Simulation summary

vdW-DF-C09 gives a neutral Y vacancy (next to 8 Pt, 2 Sc and 4 Y) in Y5ScPt6 (C2/m) (24-atom cell) a DOS near E<sub>F</sub> (about ±0.4 eV) of 0.586 states/eV per atom. PBEsol gives zinc replacing gallium (site 1 of 2) in tetragonal Ga<sub>2</sub>FeRu<sub>4</sub>Mn (P4/mmm, no. 123) (1 in 8) a DOS near E<sub>F</sub> (about ±0.4 eV) of 0.659 states/eV per atom, a total magnetization of the cell of 20.1 μ_B and a largest atomic spin magnetic moment of 2.615 μ_B. HSE06 predicts that a neutral gallium vacancy defect (12-fold site) in monoclinic Ga<sub>9</sub>La<sub>3</sub>Mg<sub>2</sub> (C2/m, no. 12) (28-atom cell) has a DOS near E<sub>F</sub> (about ±0.4 eV) of 0.342 states/eV per atom. vdW-DF-cx predicts that a neutral hafnium-on-zirconium antisite in trigonal ordered Hf<sub>0.75</sub>Zr<sub>0.25</sub>P (P3m1, no. 156) (32-atom cell) has a DOS near E<sub>F</sub> (about ±0.4 eV) of 0.274 states/eV per atom. r2SCAN+D3(BJ) predicts that neutral selenium on the sulfur site (next to 3 Ta) in HfS2Se2Ta (P3m1) (calculated in a cell of 24 atoms) has a DOS near E<sub>F</sub> (about ±0.4 eV) of 0.330 states/eV per atom. HSE06 predicts that In substituting for Ga in Y5Ru2Ga (Fmmm) (1 in 4) has a DOS near E<sub>F</sub> (about ±0.4 eV) of 0.593 states/eV per atom. HSE06 gives chromium replacing vanadium in tetragonal AuVZr<sub>2</sub>N (P4/mmm, no. 123) (12.5% Cr) a DOS near E<sub>F</sub> (about ±0.4 eV) of 0.325 states/eV per atom, a near-E<sub>F</sub> spin polarization of 7.78 %, a total magnetization of the cell of 19.96 μ_B and a largest atomic spin magnetic moment of 2.904 μ_B. r2SCAN gives Ca6AuZn5 (Cmmm) a DOS near E<sub>F</sub> (about ±0.4 eV) of 0.614 states/eV per atom. LDA predicts that tetragonal NiIr<sub>3</sub>Sc<sub>4</sub> (I4/mmm, no. 139) has a DOS near E<sub>F</sub> (about ±0.4 eV) of 0.454 states/eV per atom. optB88-vdW predicts that P substituting for Se in TaPtSe2Te2 (P-3m1) (1 in 8) has a DOS near E<sub>F</sub> (about ±0.4 eV) of 0.415 states/eV per atom. PBEsol gives a neutral hafnium vacancy defect (site 3 of 3) in tetragonal PdCo<sub>4</sub>Hf<sub>5</sub> (P4/mmm, no. 123) (40-atom cell) a DOS near E<sub>F</sub> (about ±0.4 eV) of 0.882 states/eV per atom, a near-E<sub>F</sub> spin polarization of 0.88 %, a total magnetization of the cell of 7.258 μ_B and a largest atomic spin magnetic moment of 0.759 μ_B. r2SCAN gives a neutral aluminum vacancy defect in tetragonal AlCu<sub>2</sub>CaS<sub>4</sub> (I-42m, no. 121) (32-atom cell) a DOS near E<sub>F</sub> (about ±0.4 eV) of 0.464 states/eV per atom.